DFT results

Q: What does HSE give for LiSr$_{2}$PuO$_{6}$ (P2$_{1}$/c)?
A: The theoretical E$_{gap}$ is 3.39 eV.

Q: What does r²SCAN give for Ce2EuS2F4 (I4/mmm)?
A: The DOS at the Fermi level is 0.82 per eV per atom.

Q: What does r²SCAN give for BaAg$_{3}$As$_{2}$ (C2/m)?
A: The worst-axis resistivity scaling figure of merit ρ$_{0}$ × λ is 121 ×10⁻¹⁶ Ω m².

Q: What does r²SCAN give for BaRh$_{2}$In$_{3}$ (Cmcm)?
A: The shortest Rh–In distance is 2.66 angstrom and the shortest Ba–In distance is 3.42 angstrom.

Q: What does r2SCAN+rVV10 give for Ag$_{2}$CuSbTe$_{4}$ (I$\bar{4}$2m)?
A: The principal component of the electric field gradient at the antimony site is -0.24 ×10²¹ V/m², the EFG asymmetry parameter η at the Sb site is 0.00, the absolute value of eQV_zz/h at the antimony nucleus is 3.19 MHz, the highest Sb NQR frequency is 0.958 MHz, the principal component of the electric field gradient at the tellurium site is 55.9 ×10²¹ V/m² and the EFG asymmetry parameter η at the Te site is 0.17.

Q: What does r²SCAN give for Ho$_{2}$Au (Pnma)?
A: The hyperbolic spectral bandwidth Δ(ħω) is 0.00 eV and the average interband ε₂ between 800 and 2500 nm is 27.

Q: What does r2SCAN+rVV10 give for RbCu$_{2}$ZrCl$_{8}$ (P$\bar{1}$)?
A: The shortest Cu–Cl distance is 2.21 angstrom, the shortest Zr–Cl distance is 2.42 angstrom and the shortest Rb–Cl distance is 3.25 angstrom.

Q: What does r²SCAN give for Nb$_{6}$FeAs$_{2}$ (P$\bar{6}$2m)?
A: The DOS at the Fermi level is 0.67 per eV per atom.